Calculated properties

Compound & Symmetry & Functional & Energy of formation [eV/atom] \\
\hline
NbPtCu$_{4}$ & F-43m, No. 216 & r2SCAN & -0.19 \\